Calculated properties

Calculations on ordered Ge0.75Si0.25C [No. 187] (uniaxial [11-20] strain of -2%) with r2SCAN+rVV10 yield a lattice parameter along the a axis of 3.184 Å, a unit-cell parameter c of 13.78 Å, a crystallographic density Dx of 4.093 g/cm³, a nearest-neighbor distance averaged over all atoms of 1.822 Å, a smallest first-neighbour distance of silicon of 1.820 Å and a maximum first-shell bond length around silicon of 1.838 Å.
Calculations on ordered WSe0.25Te1.75 [No. 6] (uniaxial [100] strain of +1.6%) with r2SCAN+rVV10 yield a theoretical minimum direct band gap of 0.881 eV.
Calculations on CaCoCuSi2 [No. 119] with HSE06 yield a theoretical bandgap energy of 0.00 eV.
Calculations on ZrCu4Cd [F-43m] with LDA yield an atomic volume of 13.6 Å³/atom.
Calculations on ReWSe4 [P-3m1] with OFR2 yield a theoretical bandgap energy of 0.00 eV.
Calculations on BaSc2HfO6 [No. 123] with PBEsol yield a theoretical bandgap energy of 1.54 eV.
Calculations on TiPt2Al4 [No. 166] with r2SCAN yield a lattice parameter along the a axis of 4.276 Å, a unit-cell parameter c of 20.88 Å, a crystallographic density Dx of 8.229 g/cm³, a nearest-neighbor distance averaged over all atoms of 2.553 Å, a smallest first-neighbour distance of titanium of 2.734 Å and a maximum first-shell bond length around titanium of 2.993 Å.
With r2SCAN, we obtain for Mg2PbCl6 [No. 162] (+1.5% biaxial strain parallel to (0001)) (remark: doubtful) a hole conductivity effective mass (directional harmonic mean) of 1.147 mₑ.